Al5P2As3 [R3m, no. 160], neutral vacancy on the P sublattice (site 2 of 2), 40 atoms/cell by PBE (remark: doubtful: the moment doesn't fit the electron count, so bands are partly filled on this k-mesh) → net spin moment of the cell 0.778 μB, largest spin moment on one atom 0.194 μB